First-principles data

At the optB88-vdW level, Sn₃S₂Se₃Te in Cm, monoclinic shows a volume of 27.6 Å³ per atom.